When Hg_Ge in rutile germanium oxide (charge +1, spin 1/2, about D2h symmetry) is calculated with DD-PBE0 on HSE06 geometries, the net unpaired spin on all germanium atoms combined is 0.00 electrons, the net unpaired spin on all mercury atoms combined is 0.23 electrons and the net unpaired spin on all oxygen atoms combined is 0.76 electrons. We ran DD-PBE0 on HSE06 geometries on Ge_P in ZB indium monophosphide (charge 0, spin 1/2, about C1 symmetry) (remark: sensitive to the k-mesh) and found that its net unpaired spin on all germanium atoms combined is 0.27 electrons, its net unpaired spin on all indium atoms combined is 0.17 electrons and its net unpaired spin on all phosphorus atoms combined is 0.56 electrons. We ran HSE06 on interstitial Mn in zinc-blende SiGe [F-43m] (an ordered alloy, charge +1, spin 2, about C3v symmetry) and found that its net unpaired spin on all germanium atoms combined is 0.06 electrons, its net unpaired spin on all manganese atoms combined is 3.81 electrons and its net unpaired spin on all silicon atoms combined is 0.14 electrons.